Calculated properties

- Ni3(AsO4)2 in Cmce: r2SCAN+U number of 2p electrons per oxygen atom in filled states 5.1, centre of gravity of the occupied O 2p states with respect to the top of the valence band -3.24 eV
- Li20Si3P3S23Cl in Pm, No. 6: r²SCAN number of 3p electrons per silicon atom in filled states 2.2, number of 3p electrons per phosphorus atom in filled states 2.8, number of 3p electrons per sulfur atom in filled states 4.9, centre of gravity of the occupied S 3p states with respect to the top of the valence band -2.14 eV, number of 3p electrons per chlorine atom in filled states 5.5, centre of gravity of the occupied Cl 3p states with respect to the top of the valence band -4.41 eV
- TlCrP2Se7 in C2, No. 5: r2SCAN+rVV10 number of 4p electrons per selenium atom in filled states 4.4, centre of gravity of the occupied Se 4p states with respect to the top of the valence band -2.48 eV
- barium lanthanum aluminum telluride Ba2LaAlTe5 in Cmc21, No. 36: r2SCAN+rVV10 number of 5s electrons per tellurium atom in filled states 1.8, centre of gravity of the occupied Te 5s states with respect to the top of the valence band -10.07 eV, number of 5p electrons per tellurium atom in filled states 4.9, centre of gravity of the occupied Te 5p states with respect to the top of the valence band -1.58 eV
- C3H5N3S in P21/c, No. 14: r2SCAN+rVV10 number of 3p electrons per sulfur atom in filled states 3.9, centre of gravity of the occupied S 3p states with respect to the top of the valence band -3.84 eV
- Ba2ScGeO6 in Fm-3m, No. 225: r²SCAN number of 5p electrons per barium atom in filled states 5.9, occupied Ba 5p band center relative to the Fermi level -10.00 eV, number of 3d electrons per scandium atom in filled states 1.3, occupied Sc 3d band center relative to the Fermi level -2.37 eV, number of 4s electrons per germanium atom in filled states 0.6, occupied Ge 4s band center relative to the Fermi level -6.92 eV
- Ni5Ga6 in Immm: r²SCAN number of 3d electrons per nickel atom in filled states 8.9, occupied Ni 3d band center relative to the Fermi level -2.26 eV, number of 4s electrons per gallium atom in filled states 1.1, occupied Ga 4s band center relative to the Fermi level -7.63 eV, number of 4p electrons per gallium atom in filled states 2.3, occupied Ga 4p band center relative to the Fermi level -4.59 eV
- Fe3RuRh12 intermetallic in P4/mmm, No. 123: r²SCAN number of 3d electrons per iron atom in filled states 6.4, occupied Fe 3d band center relative to the Fermi level -3.67 eV, number of 4d electrons per ruthenium atom in filled states 7.1, occupied Ru 4d band center relative to the Fermi level -3.14 eV, number of 4d electrons per rhodium atom in filled states 8.2, occupied Rh 4d band center relative to the Fermi level -2.97 eV
- SrBePF in P4/nmm, No. 129: r²SCAN number of 3p electrons per phosphorus atom in filled states 4.1, centre of gravity of the occupied P 3p states with respect to the top of the valence band -2.38 eV, number of 2p electrons per fluorine atom in filled states 5.8, centre of gravity of the occupied F 2p states with respect to the top of the valence band -5.64 eV
- Se2F in P1: r2SCAN+rVV10 number of 4p electrons per selenium atom in filled states 3.5, centre of gravity of the occupied Se 4p states with respect to the top of the valence band -3.38 eV, number of 2p electrons per fluorine atom in filled states 5.5, centre of gravity of the occupied F 2p states with respect to the top of the valence band -4.02 eV
- C10H6N4O5Zn in P-1: r2SCAN+rVV10 number of 3d electrons per zinc atom in filled states 9.9, centre of gravity of the occupied Zn 3d states with respect to the top of the valence band -5.42 eV, number of 2p electrons per carbon atom in filled states 2.3, centre of gravity of the occupied C 2p states with respect to the top of the valence band -5.84 eV, number of 2p electrons per oxygen atom in filled states 4.8, centre of gravity of the occupied O 2p states with respect to the top of the valence band -4.29 eV
- cesium bismuth mercury bromide CsBiHgBr6 in P312, No. 149: r2SCAN+rVV10 number of 5p electrons per cesium atom in filled states 6.0, centre of gravity of the occupied Cs 5p states with respect to the top of the valence band -6.55 eV, number of 6s electrons per bismuth atom in filled states 2.0, centre of gravity of the occupied Bi 6s states with respect to the top of the valence band -9.09 eV, number of 6p electrons per bismuth atom in filled states 2.0, number of 5d electrons per mercury atom in filled states 10
- barium ytterbium cobalt oxide BaYb2CoO5 in Pnma, No. 62: r2SCAN+U number of 5p electrons per barium atom in filled states 5.8, centre of gravity of the occupied Ba 5p states with respect to the top of the valence band -11.86 eV, number of 5d electrons per ytterbium atom in filled states 1.2, centre of gravity of the occupied Yb 5d states with respect to the top of the valence band -3.60 eV, number of 4f electrons per ytterbium atom in filled states 13.1, centre of gravity of the occupied Yb 4f states with respect to the top of the valence band -1.82 eV
- Hg2In2ZrCl6 in C2/m: r2SCAN+rVV10 number of 3p electrons per chlorine atom in filled states 5.4, centre of gravity of the occupied Cl 3p states with respect to the top of the valence band -3.69 eV
- HfRhPtAu intermetallic in I-4m2, No. 119: r²SCAN number of 5d electrons per hafnium atom in filled states 2.9, occupied Hf 5d band center relative to the Fermi level -3.12 eV, number of 4d electrons per rhodium atom in filled states 8.4, occupied Rh 4d band center relative to the Fermi level -2.06 eV, number of 5d electrons per platinum atom in filled states 9.0, occupied Pt 5d band center relative to the Fermi level -3.38 eV
- Sc4Hf4Zr intermetallic in C2/m, No. 12: r²SCAN number of 3d electrons per scandium atom in filled states 1.8, occupied Sc 3d band center relative to the Fermi level -0.97 eV, number of 5d electrons per hafnium atom in filled states 3.1, occupied Hf 5d band center relative to the Fermi level -1.26 eV, number of 4d electrons per zirconium atom in filled states 3.1, occupied Zr 4d band center relative to the Fermi level -1.46 eV